InGaZnO₄ (IGZO) [P2/m], oxygen–gallium defect pair (Oᵢ–Ga_Zn), ordered-cation model, N↑ − N↓ equivalent to 0 μB at q = +1 and 1 μB at q = 0, q = +1 not in its lowest-energy configuration but a metastable one by HSE (remark: one charge is never the lowest (negative U); the pair isn't bound at some charges) => ΔQ (+1/0) 6.03 amu^½ Å, ΔR_max between charge states +1 and 0 0.88 angstrom
hexagonal La2O3 [P-3m1], Ti on La's site, net spin 0 μB at charge -1 and 1 μB at charge -2 by HISS (remark: the spin is unsure; a lower electronic state was found) => ΔQ (-1/-2) 2.84 amu^½ Å, ΔR_max between charge states -1 and -2 0.29 angstrom
monoclinic HfO2 [P21/c], interstitial W, net spin 1 μB at charge -3 and 0 μB at charge -4 by DD-r2SCAN (remark: one charge is never the lowest (negative U)) => ΔQ (-3/-4) 7.32 amu^½ Å, ΔR_max between charge states -3 and -4 0.39 angstrom
HfZrO4 [Pc], Sc on Hf's site next to interstitial H, net spin 0 μB at charge 0 and 1 μB at charge -1 by r²SCAN (remark: one charge is never the lowest (negative U); one charge would lose its carrier to a band) => ΔQ (0/-1) 1.77 amu^½ Å, ΔR_max between charge states 0 and -1 0.38 angstrom